Calculations on CH3NC(CH2)N adsorbed on Al-terminated RuAl(100) with rev-vdW-DF2 (remark: this method missed its lab check) yield a formation energy (against CH4(g), NH3(g) and H2(g)) of 1.91 eV.
With HSE06 (relaxed in HSE06), we obtain for F on O's site in amorphous In-Ga-Zn oxide (In:Ga:Zn = 3:1:1) (mean over sites, Fermi level at the conduction band minimum, against ½F2 and ½O2) (remark: a learned potential made the glass; not checked against measurements; the sites that gave a value needn't be typical; some sites trap no further electrons; some of its traps are shallow in r2SCAN, and may ionise in a larger cell) a formation energy (charge -1) of 0.60 eV.
With RPBE//rev-vdW-DF2, we obtain for atomic Ni adsorbed on Al/Ni-terminated NiAl(110) precovered with 2.4 Ni(Cp) per nm² (1.64 nm² cell) (remark: the same calculation in rev-vdW-DF2 missed its lab check on clean surfaces) a formation energy (against Ni(s)) of 0.55 eV.
Calculations on a single Cl-for-O substitution in an amorphous oxide with cation composition In:Ga:Zn = 2:1:2 (at an O site originally bonded to Ga at 1.82 Å, In at 2.17 Å, In at 2.27 Å, In at 2.31 Å, Fermi level at the conduction band minimum, against ½Cl2 and ½O2) with HSE06 (relaxed in HSE06) (remark: a learned potential made the glass; not checked against measurements; one site in one model) yield a formation energy (charge +1) of 2.48 eV and a formation energy (charge -1) of 4.51 eV.
Calculations on a self-trapped hole center in the peroxide configuration (q = +2) in amorphous In-Ga-Zn oxide (5:1:6 cation ratio) (on atoms within a few Å of an O site at the top of the valence band, originally bonded to Ga at 1.88 Å, Zn at 2.00 Å, In at 2.15 Å, Zn at 2.17 Å, Fermi level at the conduction band minimum, against the perfect film) with HSE06 (relaxed in HSE06) (remark: a learned potential made the glass; not checked against measurements, and a related check on crystals missed; one site in one model; includes a lasting rearrangement of the glass) yield a formation energy (charge +2) of 2.68 eV.
With hybrid DFT (HSE06), we obtain for the N_O defect in melt-quenched amorphous InGaZnO₄ (quench rate: 3 K/ps) (mean over 3 sites with 1 In + 1 Ga + 2 Zn around the defect's anion, Fermi level at the conduction band minimum, against ½N2 and ½O2) (remark: a learned potential made the glass; not checked against measurements, and a related check on crystals missed) a formation energy (charge -1) of 3.73 eV.
Calculations on Ni(111) with adsorbed CH₃N(C)CH₂CO with optB88-vdW//rev-vdW-DF2 (remark: the same calculation in rev-vdW-DF2 missed its lab check) yield a formation energy (against CH4(g), NH3(g), H2O(g) and H2(g)) of 4.45 eV.
Calculations on a single F-for-O substitution in an amorphous oxide with cation composition In:Ga:Zn = 4:1:1 (mean over sites, Fermi level at the conduction band minimum, against ½F2 and ½O2) with DFT (r2SCAN) (remark: a learned potential made the glass; not checked against measurements; some sites trap no further electrons) yield a formation energy (charge +1) of -1.52 eV.